Computed values

triclinic Sr2ZrSi3O10 in P-1; HSE06; computed VBM–CBM gap: 6.1 eV
rhombohedral ScIn(BO3)2 in R-3; r2SCAN, averaged at 300 K; mean hole effective mass mh*: 1.73 m_0
ZrCoBi in F-43m; r²SCAN; crystallographic density Dx: 10.09 g/cm^3; formation energy with respect to competing phases: -94 meV per atom; crystal binding energy relative to isolated atoms: 4.65 eV per atom
tetragonal Ag2SrO2 in I41/amd; r²SCAN; computed Kane energy at the minimum direct band gap: 0.00 eV; computed absorption onset relative to the band gap: 0.58 eV
tetragonal ThRhSi3 in I4mm; r²SCAN; E_form: -0.8 eV per atom
monoclinic Cs2GeSe3 in C2/m; r2SCAN+rVV10; computed VBM–CBM gap: 2.0 eV
orthorhombic YThB2N2 in Pmma; r²SCAN; V/N: 13 Å3/atom
KZrSe2 in P63/mmc; r²SCAN; computed VBM–CBM gap: 0.0 eV
WMoSe4 in Pmm2; r2SCAN+D4; V/N: 23 Å3/atom
monoclinic LaP5 in P21/m; r²SCAN; V/N: 22 Å3/atom
NaZnGe in P63/mmc; r²SCAN; magnetic moment per atom: 0.0 μB per atom
trigonal BaMg2P2 in P-3m1; r2SCAN+rVV10; crystallographic density Dx: 3.31 g/cm^3; formation energy with respect to competing phases: -120 meV per atom; crystal binding energy relative to isolated atoms: 3.72 eV per atom
Ti2Os in P-3m1; r²SCAN; lowest Drude plasma frequency in any crystal direction: 3.91 eV; plasma frequency maximized over polarization directions: 4.06 eV; r.m.s. velocity on the Fermi surface: 3.18 10⁵ m/s; ρλ: 11.6 10⁻¹⁶ Ω m²; resistivity–mean free path product along the most favorable axis: 11.2 10⁻¹⁶ Ω m²; resistivity–mean free path product along the least favorable axis: 12.4 10⁻¹⁶ Ω m²
Cs2AgGaF6 in R-3m; r2SCAN+rVV10; magnetic moment per atom: 0.0 μB per atom
hexagonal Hf3N2S in P63/mmc; r2SCAN+rVV10; V/N: 13 Å3/atom
monoclinic FeNiP4 in P21; r²SCAN; V/N: 13 Å3/atom